PBEsol run on beta-SbO2 finished: hole eff. mass (directional harmonic avg.) = 1.265 m_0